Calculated properties

We ran rev-vdW-DF2 on cyclo[C(CH$_3$)CH$_2$CH$_2$CH$_2$CH$_2$]_ads → cyclo[C(CH$_3$)CH$_2$CH$_2$CH$_2$CH]_ads + H_ads at the ruthenium (0001) surface (remark: this method missed its lab check) and found that its E$_a$ from the adsorbed reactant is 0.33 eV.

When Ti(HN(CH3)2)(N(CH3)2)2(NH2)Cp adsorbed on N/Ti-terminated TiN(100) is calculated with optB88-vdW//rev-vdW-DF2 (remark: the same calculation in rev-vdW-DF2 missed its lab check), the formation energy w.r.t. Ti(s) + CH$_4$(g) + NH$_3$(g) + H$_2$(g) is 7.15 eV.

We ran HSE06 ΔSCF on r2SCAN+rVV10 geometries on an N atom (in C4H12NSi; bonded to 2 C and Si, and to Al of the surface) of reacted SiMe2(NMe2)2 (split into C4H12NSi (on Al and N) and C2H6N (on Al)) on clean AlN(10-10) (surface concentration Γ = 1.08 nm⁻²) (remark: its lab check passed, but had no case like this; other products may be lower) and found that its binding energy E$_b$ of the nitrogen 1s level with respect to the vacuum level of the surface without adsorbates (calibrated to one measured line) is 404.63 eV and its N 1s core-level shift with respect to the substrate line is 3.50 eV.

We ran optB88-vdW//r2SCAN+rVV10 on MoCl5 adsorbed on a full inhibitor layer of (3-aminopropyl)triethoxysilane (bound by APTES + H* → SiC7H18NO2* + C2H6O; 1.4 per nm²), less one molecule per cell, on amorphous SiO$_2$ with 4.1 OH/nm² (1.45 nm² surface unit cell) (remark: not checked against measurements; one patch of a glass that a learned potential made; the slab has a lower form) and found that its energy of molecular adsorption, with negative values meaning bound is -1.52 eV.

We ran optB88-vdW//r2SCAN+rVV10 on the reaction HfCp(NMe2)3 → C11H22HfN3* + H* (by C-H scission; HfCp(NMe2)3 = (cyclopentadienyl)tris(dimethylamido)hafnium) at a full inhibitor layer of ethanethiol (bound by EtSH → C2H5S* + ½ H2; 6.1 per nm²) on bare W(110) slab (1.48 nm² surface unit cell) (remark: not checked against measurements; an unconfirmed saddle) and found that its apparent activation energy relative to the separated reactants is 2.37 eV, its energy barrier with respect to the adsorbed state is 2.95 eV and its shift of the transition-state energy by the inhibitor, inhibited less uninhibited surface, each at its best site is 4.89 eV.

We ran r2SCAN+rVV10//rev-vdW-DF2 on surface-bound NH$_2$ on silicon-terminated CoSi$_2$(111) (remark: the same calculation in rev-vdW-DF2 missed its lab check) and found that its energy of formation from NH$_3$(g) and H$_2$(g) is -1.07 eV.

When an anatase TiO$_2$ supercell of 8 formula units with 1 Y substituting for Ti and 1 F for O (lowest-energy configuration found, relaxed to zero stress, space group Cm) is calculated with r2SCAN+rVV10 (remark: not checked against measurements), the length of the shortest cell axis is 3.776 Å, the middle lattice parameter is 3.820 Å, the longest lattice parameter is 10.030 Å, the volume per formula unit is 36.17 Å3 and the max. displacement from ideal site is 0.68 Å.

We ran PBEsol on one adsorbed Ir atom at a B-type step (triangular microfacet) of Ir(111) with an alternating Ir–Ni step edge (remark: the adatom is metastable, as it's lower once it enters or rearranges the surface; the added element's arrangement is assumed) and found that its E(step foot) − E(terrace) is -1.045 eV.

We ran r2SCAN with semicore states on a Zn atom (bonded to 4 O at 1.87 to 2.05 Å) in amorphous In-Zn-O with In:Zn = 1:3 (pristine, quenched model 3) (remark: such values missed their lab check; a learned potential made the glass) and found that its nuclear quadrupole coupling constant C_Q of ⁶⁷Zn is -27.9 MHz.

We ran r²SCAN on hafnium oxide (P2$_1$/c) (baddeleyite, a < b < c, β = 100°, uniaxial tensile stress along [001]) and found that its minimum phonon frequency over q-points commensurate with a small supercell at a tensile strain of 7.2% (excluding acoustic modes at Γ, imaginary given as negative) is 2.31 THz.

When diffusion of Si-site Se via Si vacancies in 4H-silicon carbide (path: the lowest for long-range travel within one plane, charge +1) is calculated with HSE06 (remark: a rival form or path lies close; the supercell may bias an open shell's anisotropy; not checked against measurements), the lowest principal value of the elastic dipole difference, saddle point minus orientation-averaged ground state (positive = expansive) is 8.5 eV, the ΔP$_2$ (ΔP$_1$ ≤ ΔP$_2$ ≤ ΔP$_3$), principal values of the saddle-point elastic dipole minus the orientation-averaged ground-state dipole, positive = expansive is 10.3 eV and the highest principal value of the activation elastic dipole tensor (saddle point minus orientation-averaged ground state, positive for expansion) is 27.0 eV.

We ran RPBE//rev-vdW-DF2 on the dissociation of adsorbed Al(CH$_3$)$_2$Cl into adsorbed Al(CH$_3$)$_2$ and Cl on the Al/Ni-terminated NiAl(110) surface (remark: the saddle has no imaginary mode on a rigid slab) and found that its E$_a$ from the adsorbed reactant is 0.31 eV and its TS energy vs. gas-phase reactant is 0.05 eV.

We ran r2SCAN on r2SCAN+rVV10 geometries on the reaction Si-C + NH3 → Si-NH2 + H-C of one molecule with one Si-C bond in organosilicate glass (SiCOH) with 25% of its bridges as Si-CH$_2$-Si (Si$_{32}$C$_{16}$O$_{48}$H$_{32}$ model) (for one 1.86 Å Si–C bond selected for low transition-state energy, attacked Si coordinated by 2 O and 2 C, leaving C by 2 H and 2 Si, at 105°, 106° and 126° to the breaking bond) (remark: barely checked against measurements; the glass is a bond-switching model; probably about 0.2 eV too low, to judge by coupled cluster on molecules) and found that its transition-state energy relative to the gas-phase molecule and pristine glass is 1.86 eV and its barrier to reaction from the molecule's energetically most favourable state beside the bond is 2.06 eV.

When the gas-phase dissociative electron attachment e⁻ + ZnHPh → ZnH⁻ + Ph is calculated with ωB97M-V//ωB97X-D3(BJ) (remark: not checked against measurements), the E$_{th}$ (thermochemical, 0 K) is 2.71 eV.

We ran PBEsol (partly with r2SCAN force constants) + T-matrix and Boltzmann transport on Mn on Si's site in zinc-blende GeSi (F-43m) (ordered model, neutral, 3 unpaired electrons, 1e20 defects/cm³) (remark: the same calculation in r2SCAN missed its lab check; leaves out scattering by the defect's spin or reorientation; rough, as its electronic state depends on the k-points; the real, disordered material conducts heat much less well) and found that its average inverse relaxation time for phonon-defect scattering at 0.5 THz is 0.44 ns⁻¹, its average inverse relaxation time for phonon-defect scattering at 1 THz is 16 ns⁻¹, its average inverse relaxation time for phonon-defect scattering at 1.5 THz is 380 ns⁻¹, its average inverse relaxation time for phonon-defect scattering at 2 THz is 180 ns⁻¹, its average inverse relaxation time for phonon-defect scattering at 3 THz is 89 ns⁻¹ and its average inverse relaxation time for phonon-defect scattering at 4 THz is 90 ns⁻¹.

When a pair of neutral Rb and Hf atoms in vacuum (ΔE = E$_{pair}$ − ΣE_atom, lowest electronic state identified) is calculated with scalar-relativistic CCSD(T) (remark: not checked against measurements), the energy relative to the separated atoms at R = 0.45 Å is 4376.1 eV, the energy relative to the separated atoms at R = 0.5 Å is 3140.7 eV, the energy relative to the separated atoms at R = 0.6 Å is 1642.0 eV, the energy relative to the separated atoms at R = 0.7 Å is 922.8 eV, the energy relative to the separated atoms at R = 0.8 Å is 554.9 eV and the energy relative to the separated atoms at R = 0.9 Å is 347.1 eV.

We ran LAK on Pt3In7 (Im-3m) (r2SCAN structure) and found that its ρ₀ × λ, isotropic constant electron mean free path is 21.4 ×10⁻¹⁶ Ω m².

We ran r2SCAN+rVV10 on yttrium and niobium co-doped tetragonal-phase HfO$_2$ (P42/nmc), at 12.5% and 12.5% of cation sites, respectively (stress-free, Hf$_{24}$Y$_4$Nb$_4$O$_{64}$ SQS supercell, one configuration) (remark: not checked against measurements) and found that its shortest pseudocubic lattice parameter is 5.083 Å, its intermediate edge length of the pseudocubic cell is 5.098 Å and its longest pseudocubic lattice parameter is 5.173 Å.

When the gas-phase abstraction Ru(C6H6)(chd) + OH → Ru(cyclo[CH2CHCHCHCHCH])(C6H6) + H2O (chd: 1,3-cyclohexadiene) is calculated with transition-state theory with Eckart tunneling on PBE0-D3(BJ)//ωB97X-D3(BJ) (remark: not checked against measurements; in ωB97M-V at 300 °C it's limited by collisions, so only an upper bound; part of the path wasn't followed, so the barrier may be higher; overstated, as the saddle lies below the reactants), the common logarithm of the high-pressure limiting rate coefficient in cm³ molecule⁻¹ s⁻¹ at 100 °C is -9.3, the common logarithm of the high-pressure limiting rate coefficient in cm³ molecule⁻¹ s⁻¹ at 200 °C is -9.2, the common logarithm of the high-pressure limiting rate coefficient in cm³ molecule⁻¹ s⁻¹ at 300 °C is -9.2 and the common logarithm of the high-pressure limiting rate coefficient in cm³ molecule⁻¹ s⁻¹ at 400 °C is -9.2.

We ran HSE06 ΔSCF on r2SCAN+rVV10 geometries on a C atom (bonded to 3 H and C; 0.2 Å above the adsorbate-free surface's top heavy atom; one of 2 alike) of intact adsorbed InEt3 on bare a-InGaZnO$_4$ surface (surface concentration Γ = 0.86 nm⁻²) (remark: its lab check passed, but had no case like this; one small patch, and a learned potential made the glass; at best metastable, as a reacted form is lower) and found that its binding energy E$_b$ of the carbon 1s level with respect to the vacuum level of the surface without adsorbates (calibrated to one measured line) is 290.20 eV.

We ran transition-state theory on rev-vdW-DF2//r2SCAN+rVV10 on the reaction [C4H9O3P]H* + Hf(NMe2)4 → [C4H9O3P]Hf(NMe2)3* + HNMe2 (Hf(NMe2)4 = tetrakis(dimethylamido)hafnium) at a full inhibitor layer of butylphosphonic acid (bound by BuPO3H2 + H* → PC4H10O3* + H2; 5.1 per nm²) on Si(100)-(2×1) with two H per dimer, one on each dimer atom (supercell area 1.18 nm², p$_{gas}$ = 10 Pa) (remark: not checked against measurements; from a constrained structure, not a true saddle; the final products' energy is unknown; with estimated vibrations) and found that its lg(r$_{net}$ / s⁻¹) per site, competing pathways excluded, T = 150 °C is -52.9, its lg(r$_{net}$ / s⁻¹) per site, competing pathways excluded, T = 250 °C is -43.8 and its lg(r$_{net}$ / s⁻¹) per site, competing pathways excluded, T = 350 °C is -37.6.

We ran r²SCAN on an O atom (of a hydroxyl; neighbours Zn at 2.03 Å (which has 4 O), Zn at 2.08 Å (4 O), In at 2.28 Å (6 O); H at 0.996 Å; 1.0 Å from the defect) at interstitial H (charge +1; as a hydroxyl; nearest metals Zn at 2.3 Å, Zn at 2.6 Å, In at 2.6 Å, In at 2.6 Å and Ga at 2.8 Å) in amorphous mixed oxide of indium, gallium and zinc in the atomic proportions 5:1:3 (remark: not checked against measurements; a learned potential made the glass; without the cell's charged background, about 0.2 eV higher per unit of positive charge; with the core hole its sign may differ) and found that its initial-state O 1s core-level binding energy shift relative to the O average in the defect-free film is 0.70 eV and its initial-state ΔBE(O 1s) vs. the same atom without the defect is 1.11 eV.

When a W-for-Al substitution (WAl) in B3 aluminum phosphide is calculated with r2SCAN with HSE06 band edges, the no-phonon line energy for hole trapping by the defect in charge state 0 is 1.78 eV, the relaxation energy for hole capture in charge state 0 is 0.21 eV, the avg. phonon energy (h⁺ capture at q = 0) is 43 meV, the Huang–Rhys factor (lower bound) for hole capture in the 0 charge state is 4.9, the ΔE$_b$ (classical, nonradiative hole capture, q = 0) is 2.94 eV and the emission bandwidth at 300 K for hole capture by a center of charge 0 is 0.27 eV.

We ran ωB97M-V//ωB97X-D3(BJ) on the reaction GeO(OH)(g) + e⁻ → GeO(g) + OH⁻(g) (remark: not checked against measurements) and found that its E$_{th}$ (thermochemical, 0 K) is -0.09 eV.

When O vacancy near the amorphous SiO$_2$/amorphous InGaZnO$_4$ interface (model 2) (1.8 Å into the amorphous SiO2 from interface 2, total charge 0, reaction: the O vacancy + H2 → 2 H on its cations) is calculated with r²SCAN (remark: one path at one site in one model; only H's modes are counted; not checked against measurements), the forward-barrier shift from zero-point motion with hydrogen is 0.006 eV, the zero-point energy of the transition state minus that of the reactant state, with deuterium is 0.004 eV, the change in reverse barrier height due to zero-point energy, H case is -0.088 eV, the ΔE$_{ZPE}$,rev (D) is -0.062 eV, the reaction-energy shift from zero-point motion for ¹H is 0.094 eV and the ΔZPE of reaction for D is 0.066 eV.

When a Zn atom (with a share of the trapped electrons; neighbours O at 1.99, 2.06 and 2.18 Å; nearest metal Zn at 2.65 Å; 3.79 Å from the defect) at interstitial H (charge -1; as a hydroxyl; nearest metals Zn at 2.4 Å, In at 2.4 Å, In at 2.8 Å, Zn at 3.0 Å and In at 3.0 Å) in amorphous In-Zn-O with In:Zn = 1:2 is calculated with r²SCAN (remark: such values missed their lab check; a learned potential made the glass; it may ionize in a larger cell; metals trap two of the electrons, and in HSE06 such forms are almost never as stable as charge +1), the nuclear quadrupole coupling constant C_Q of ⁶⁷Zn is -16.2 MHz and the EFG tensor asymmetry is 0.80.

When the reaction N-H* + MoCl5 → N-MoCl4* + HCl at a full inhibitor layer of (dimethylamino)trimethylsilane (bound by SiMe3(NMe2) + H* → SiC3H9* + C2H7N; 2.5 per nm²), less one molecule per cell, on amorphous Si$_2$N$_2$O surface terminated with 1.7 NH$_2$, 3.4 OH and 3.4 NH groups per nm² (supercell area 1.18 nm², p$_{gas}$ = 10 Pa) is calculated with transition-state theory on HSE06-D3(BJ)//r2SCAN+rVV10 (remark: not checked against measurements; its edge-sharing tetrahedra may be unusually reactive; its electronic state is in doubt; one patch of a glass that a learned potential made; the slab has a lower form; with estimated vibrations), the decadic logarithm of the rate coefficient in s⁻¹ for reaction out of the adsorbed state at 400 °C is 5.1.

We ran ωB97X-D3(BJ) on the bimolecular gas-phase exchange InF$_3$ + Al(C$_2$H$_5$)$_3$ → In(C$_2$H$_5$)F$_2$ + Al(C$_2$H$_5$)$_2$F and found that its r(In–C) for the bond formed in the first product is 2.12 Å, its In-C Mayer BO (bond formed, product 1) is 1.04, its Hirshfeld stockholder charge on the first product's indium atom is 0.78 e, its length of the new aluminum–fluorine bond in the second reaction product is 1.67 Å, its Mayer's bond order for the new aluminum-fluorine bond in the second-listed product is 1.06 and its Hirshfeld partial charge q(Al) in the second product is 0.63 e.

We ran ωB97X-D3(BJ) on gaseous CH⁺ (singlet, cation of: methylidyne) and found that its Hirshfeld partial charge on carbon is 0.79 e and its Hirshfeld partial charge on hydrogen is 0.21 e.

When the reaction iPr-amd* + CH3OH* → HiPr-amd* + CH3O* on Co(0001) (HiPr-amd: N,N'-diisopropylacetamidine, iPr-amd: N,N'-diisopropylacetamidinate) is calculated with r2SCAN+rVV10//rev-vdW-DF2 (remark: not checked against measurements), the ΔE$_r$ (each adsorbed species calculated separately) is -0.38 eV.

We ran PBEsol ΔSCF on r2SCAN+rVV10 geometries on a surface Ta atom (bonded to 6 O; 2.8 Å below the surface's top heavy atom; one of 3 alike) of amorphous Ta$_2$O$_5$ with 4.7 OH groups/nm² (remark: its lab check passed, but had no case like this; one small patch, and a learned potential made the glass; the surface is metastable, as it has a lower form; less sure for a transition metal in a compound) and found that its Ta 4f7/2 core-level shift with respect to the substrate line is -0.20 eV.

When an ordered monolayer of the phosphonic acid C18H39O3P (R-PO(OH)2 → RPO3H* + H*, R = octadecyl, H* on a surface anion) on ZrO$_2$(-111) (monoclinic, clean surface) is calculated with rev-vdW-DF2 (remark: this kind of calculation missed its lab check; at one density or more, a proton has passed between the heads, so the equation gives their average form; at one density or more, protons moved, so the layer isn't quite the equation's product), the preferred areal density based on per-molecule energy (2.25 versus 4.51) is 2.25 molecules/nm².